First-principles data

- cubic AlRu (Pm-3m), (111) biaxial tension, equal in-plane strains, zero out-of-plane normal stress: r²SCAN (remark: run without spin, though a magnetic state lies lower at the highest stress) lowest Christoffel eigenvalue ρv² over all propagation directions (6% biaxial strain) 61.4 GPa, lowest Christoffel eigenvalue ρv² over all propagation directions (8% biaxial strain) 50.2 GPa
- Cu (Fm-3m), in shear on (110) along [001], other stresses relaxed: r²SCAN effective elastic constant of the slowest sound wave at shear strain γ = 14% 5.5 GPa, effective elastic constant of the slowest sound wave at shear strain γ = 17.5% -1.3 GPa
- cubic Ir (Fm-3m), under hydrostatic tension: r²SCAN (remark: past the first instability in r2SCAN) stiffness of the softest long-wavelength acoustic mode at 8% mean linear strain 95.3 GPa, stiffness of the softest long-wavelength acoustic mode at 10% mean linear strain 69.4 GPa
- monoclinic Ga2O3 (C2/m), beta gallium oxide type, a longest, b shortest, beta = 104 deg, stretched along [100] with all other strains free to relax: r²SCAN stiffness of the softest long-wavelength acoustic mode at a tensile strain of 10% 5.6 GPa
- hexagonal GaN (P6_3mc), B4 structure, compression ∥ [2-1-10], uniaxial stress state: r²SCAN stiffness of the softest long-wavelength acoustic mode at 10% compressive strain 42.5 GPa, stiffness of the softest long-wavelength acoustic mode at 14% compressive strain 12.1 GPa
- InP (F-43m), under a constant hydrostatic pressure of 8 GPa, in tension along [100], other stresses relaxed, stress and strain counted from the hydrostatic state: r²SCAN stiffness of the softest long-wavelength acoustic mode at a tensile strain of 12.5% 5.3 GPa, stiffness of the softest long-wavelength acoustic mode at a tensile strain of 17.5% 1.0 GPa
- cubic Rh (Fm-3m), shear plane (111), shear direction [11-2], constant isotropic confining pressure 8 GPa, all other stresses relaxed, stress and strain zeroed after pressurization: r²SCAN effective elastic constant of the slowest sound wave at shear strain γ = 12.2% 32.7 GPa
- rhombohedral LiNbO3 (R3c), LiNbO3 structure, under uniaxial tensile stress along [10-10]: r²SCAN stiffness of the softest long-wavelength acoustic mode at a tensile strain of 8.8% 6.7 GPa
- Si (Fd-3m), in tension along [111], other stresses relaxed: r²SCAN stiffness of the softest long-wavelength acoustic mode at a tensile strain of 15% 36.0 GPa
- rhombohedral LiO3Ta (R3c), LiNbO3 structure, under uniaxial tensile stress along [0001]: r²SCAN (remark: past the first instability in r2SCAN) stiffness of the softest long-wavelength acoustic mode at a tensile strain of 15% -15.3 GPa, stiffness of the softest long-wavelength acoustic mode at a tensile strain of 17.5% -37.9 GPa
- hexagonal Ru (P6_3/mmc), under uniaxial compression along [2-1-10], all other stress components relaxed: r²SCAN stiffness of the softest long-wavelength acoustic mode at 10% compressive strain 133.6 GPa, stiffness of the softest long-wavelength acoustic mode at 12% compressive strain 90.3 GPa
- orthorhombic NiSi (Pnma), MnP-type, b < a < c, uniaxial tension along [010], all other stress components relaxed: r²SCAN stiffness of the softest long-wavelength acoustic mode at a tensile strain of 15.8% 10.4 GPa
- cubic Ta (Im-3m), sheared along [-1-11] on (112) with all other stress components relaxed to a constant 2 GPa hydrostatic tension, stress and strain in excess of their hydrostatic values: r²SCAN (remark: past the first instability in r2SCAN) effective elastic constant of the slowest sound wave at shear strain γ = 17.5% 6.8 GPa
- C (Fd-3m), in tension along [210], other stresses relaxed: r²SCAN (remark: past the first instability in r2SCAN) stiffness of the softest long-wavelength acoustic mode at a tensile strain of 20% -4.6 GPa
- cubic Al (Fm-3m), under uniaxial compression along [110], all other stress components relaxed: r²SCAN (remark: past the first instability in r2SCAN) stiffness of the softest long-wavelength acoustic mode at 14% compressive strain -3.8 GPa, stiffness of the softest long-wavelength acoustic mode at 16% compressive strain -18.7 GPa, stiffness of the softest long-wavelength acoustic mode at 25% compressive strain -84.2 GPa
- W (Im-3m), under a constant hydrostatic pressure of 8 GPa, in tension along [111], other stresses relaxed, stress and strain counted from the hydrostatic state: r²SCAN stiffness of the softest long-wavelength acoustic mode at a tensile strain of 22.5% 40.8 GPa